First-principles data

Calculations on Ba3Mo2O9 (space group #167) with HSE06 yield a volume of 15 Å³/atom.
With r²SCAN+rVV10, we obtain for LaY3Mn4Si4 (space group P4mm) a volume of 20 Å³/atom.
With isotropic Eliashberg theory in r²SCAN, we obtain for Dy2PdGa3 (space group #8) a superconducting temperature by isotropic Eliashberg theory of 0.4 K.
With derived from Eliashberg theory (on r²SCAN's linear response, with PBEsol's spin-orbit correction), we obtain for SrAuIn3 (space group I4mm) a thermodynamic critical field at 0 K of 2 mT.